Simulation summary

compound & functional & remark & result \\
\hline
interstitial H in amorphous InGaZnO4 (cooling rate of 3 × 10¹² K/s) & HISS + transition-state theory with r2SCAN prefactors & a learned potential made the glass; the activation energy is too high, to judge by measurements & sample-to-sample standard deviation of the diffusion activation energy, charge +1, 100–400 °C 0.26 eV \\
H interstitial in amorphous Ga-Zn-O (Ga:Zn = 1:5) & DD-PBE0 + transition-state theory with r2SCAN prefactors & a learned potential made the glass; the activation energy is too high, to judge by measurements & sample-to-sample standard deviation of the diffusion activation energy, charge +1, 100–400 °C 0.17 eV \\
vacant O site in amorphous In–Ga–Zn oxide (In:Ga:Zn = 3:2:1) & DD-PBE0 + transition-state theory with r2SCAN prefactors & a learned potential made the glass; not checked against measurements & sample-to-sample standard deviation of the diffusion activation energy, charge +2, 100–400 °C 0.19 eV \\
vacant O site in amorphous In–Ga–Zn oxide (In:Ga:Zn = 5:1:6) & r2SCAN + transition-state theory & a learned potential made the glass; not checked against measurements & sample-to-sample standard deviation of the diffusion activation energy, charge +2, 100–400 °C 0.24 eV \\
a-Ga2O3 with interstitial H & HISS + transition-state theory with r2SCAN prefactors & a learned potential made the glass; the activation energy is too high, to judge by measurements & sample-to-sample standard deviation of the diffusion activation energy, charge +1, 100–400 °C 0.15 eV \\
amorphous indium gallium zinc oxide (In:Ga:Zn = 2:1:1 in atomic ratio) with interstitial hydrogen & r2SCAN + transition-state theory & a learned potential made the glass; the activation energy is too high, to judge by measurements & sample-to-sample standard deviation of the diffusion activation energy, charge +1, 100–400 °C 0.19 eV \\
oxygen vacancy in amorphous In2O3 & HISS + transition-state theory with r2SCAN prefactors & a learned potential made the glass; not checked against measurements & sample-to-sample standard deviation of the diffusion activation energy, charge +2, 100–400 °C 0.24 eV \\
H interstitial in amorphous In-Zn-O (In:Zn = 1:2) & r2SCAN + transition-state theory & a learned potential made the glass; the activation energy is too high, to judge by measurements & sample-to-sample standard deviation of the diffusion activation energy, charge +1, 100–400 °C 0.14 eV \\
vacant O site in amorphous In–Ga–Zn oxide (In:Ga:Zn = 1:3:6) & HSE06 + transition-state theory with r2SCAN prefactors & a learned potential made the glass; not checked against measurements & sample-to-sample standard deviation of the diffusion activation energy, charge +2, 100–400 °C 0.29 eV \\
amorphous indium gallium zinc oxide (In:Ga:Zn = 1:1:4 in atomic ratio) with interstitial hydrogen & r2SCAN + transition-state theory & a learned potential made the glass; the activation energy is too high, to judge by measurements & sample-to-sample standard deviation of the diffusion activation energy, charge +1, 100–400 °C 0.14 eV \\
amorphous indium gallium zinc oxide (In:Ga:Zn = 2:3:1 in atomic ratio) with interstitial hydrogen & DD-PBE0 + transition-state theory with r2SCAN prefactors & a learned potential made the glass; the activation energy is too high, to judge by measurements & sample-to-sample standard deviation of the diffusion activation energy, charge +1, 100–400 °C 0.13 eV \\
interstitial H in amorphous In-Zn oxide (In:Zn = 1:5) & r2SCAN + transition-state theory & a learned potential made the glass; the activation energy is too high, to judge by measurements & sample-to-sample standard deviation of the diffusion activation energy, charge +1, 100–400 °C 0.10 eV \\